DFT results

- rutile stannic oxide, complex formed by a Ga dopant on a Sn site and a Nb dopant on a Sn site, charge +1, spin 1/2, about Cs symmetry, nucleus: Sn with 6 O at 2.02 to 2.21 Å, 2.21 Å from the atom with the most spin, mean of 2 alike: DD-PBE0 on HSE06 geometries (remark: the isotropic part lacks core polarization) isotropic ¹¹⁹Sn hyperfine coupling a 104 MHz, axial ¹¹⁹Sn hyperfine coupling b (A∥ = a + 2b) 5.34 MHz
- monoclinic hafnium dioxide in P21/c, No. 14, complex formed by a Lu dopant on a Hf site and a Sn dopant on a Hf site, charge +1, spin 1, about C1 symmetry, nucleus: Sn with 6 O at 2.00 to 2.14 Å, part of the defect, 4.49 Å from the atom with the most spin: DD-PBE0 on HSE06 geometries (remark: the isotropic part lacks core polarization) isotropic ¹¹⁹Sn hyperfine coupling a 52.6 MHz, axial ¹¹⁹Sn hyperfine coupling b (A∥ = a + 2b) 3.04 MHz